First-principles data

- NaZr2SbTe2 in R-3m: BEEF-vdW electronic DOS in a window of about ±0.2 eV centered on the Fermi energy 0.395 states/eV per atom